Simulation summary

Calculations on Pd$_{4}$Co$_{5}$ in I4/mmm, No. 139 with PET-OMat-S (machine-learned potential) (remark: without LO-TO splitting) yield an ω$_{max}$(Γ) of 250 cm-1.
With DFT-PBEsol, we obtain for Be2Si2P3As in C2 (remark: without LO-TO splitting) an ω$_{max}$(Γ) of 600 cm-1.
Calculations on Cu$_{3}$Pd$_{4}$Pt in Pmmm, No. 47 with EAM (force field) (remark: without LO-TO splitting) yield an ω$_{max}$(Γ) of 232 cm-1.
Calculations on HfBi$_{2}$BaO$_{6}$ in R3, No. 146 with MACE-MPA-0+D3(BJ) (machine-learned potential) (remark: without LO-TO splitting) yield an ω$_{max}$(Γ) of 576 cm-1.
Calculations on HgSn$_{2}$PbSe$_{4}$ in Cmmm, No. 65 with PET-MAD-S 1.6 (machine-learned potential) (remark: without LO-TO splitting) yield an ω$_{max}$(Γ) of 146 cm-1.
With PET-OMAD-S+D3(BJ) (machine-learned potential), we obtain for C8H6I4 in P-1 (at 3 GPa) (remark: without LO-TO splitting) an ω$_{max}$(Γ) of 3066 cm-1.
With DFT-PBEsol, we obtain for Pd2NiSn in P4/mmm (remark: without LO-TO splitting) an ω$_{max}$(Γ) of 224 cm-1.
With DFT-PBEsol, we obtain for MoTiCN in P4/mmm, No. 123 (lattice parameters set to TiZrCN values) (remark: without LO-TO splitting) an ω$_{max}$(Γ) of 477 cm-1.
Calculations on Al$_{3}$Cu$_{2}$Ag in P$\bar{3}$m1, No. 164 with MACE-MPA-0 (machine-learned potential) (remark: without LO-TO splitting) yield an ω$_{max}$(Γ) of 267 cm-1.
Calculations on Hg$_{2}$MgSTe$_{2}$ in P3m1, No. 156 with PET-MAD-S 1.6 (machine-learned potential) (remark: without LO-TO splitting) yield an ω$_{max}$(Γ) of 265 cm-1.
With rev-vdW-DF2, we obtain for ordered GeTe$_{0.5}$Se$_{0.5}$ in P4/mmm, No. 123 (remark: without LO-TO splitting) an ω$_{max}$(Γ) of 88 cm-1.
With MACE-MPA-0 (machine-learned potential), we obtain for GaCo$_{3}$Mn$_{2}$S$_{8}$ in R$\bar{3}$m, No. 166 (remark: not the ground state; without LO-TO splitting) an ω$_{max}$(Γ) of 280 cm-1.